Simulation summary

crystal & symmetry & system & method & remark & result & measured \\
\hline
NiFe & R$\bar{3}$m & - & GGA-PBEsol & - & electronic density of states near the Fermi level (within about 0.4 eV) 1.095 states/eV per atom; degree of spin polarisation around E$_F$ -36.86 %; largest atomic spin magnetic moment 2.394 Bohr magnetons & Fe0.5Ni0.5 (alloy, Fm-3m): ordered moment = 2.6 μB (for Fe, neutron diffraction and magnetometry) \\
CoNiCuAl & F$\bar{4}$3m & - & GGA-PBEsol & not the ground state & lattice parameter along the a axis 5.640 Å; D$_{calc}$ 7.705 g cm⁻³; average nearest-neighbor distance ⟨d$_{NN}$⟩ 2.442 Å & - \\
Ba$_2$TiVS$_6$ & P$\bar{3}$m1 & (0001) plane strained biaxially by +0.75% & GGA-PBEsol & - & strain along the (0001) plane normal -0.254 % & - \\
ordered CoSi$_{0.5}$Ge$_{0.5}$ & Pmc2$_1$ & ε_[100] = -1.6%, uniaxial & GGA-PBE & - & cell volume per atom 12.4 Å^3/atom & - \\
hafnium(IV) telluride (HfTe$_2$) & P$\bar{3}$m1 & - & r2SCAN+rVV10 & - & electronic density of states near the Fermi level (within about 0.2 eV) 0.150 states/eV per atom & - \\
Sn2C3Si3 & R3m & - & GGA-PBE & - & E$_f$ 1.14 eV atom⁻¹ & - \\
ZnTlInO$_4$ & R3m & - & GGA-PBE & - & cell volume per atom 14.2 Å^3/atom & - \\
InGaSeTe & Fmmm & (001) plane strained biaxially by +1.5% & PET-MAD-S 1.6 (machine-learned potential) & - & strain energy 1.968 meV atom⁻¹; avg. in-plane stress (+ = tension) 0.711 GPa & - \\